Calculated properties

Heusler AlV3 / MS2 / calculated band gap: 0.00 eV; vs experiment: AlV3 (A15, Pm-3n): band gap 0 eV (a metal, no gap)
Mg2ZnCl6, bromine-for-chlorine substitution (next to 1 Mg and 2 Zn) in a sheet, 1 in 18 / HSE06@PBE / calculated largest energy gap near the Fermi level: 5.959 eV / calculated ε(lowest unoccupied) − ε(highest occupied): 5.959 eV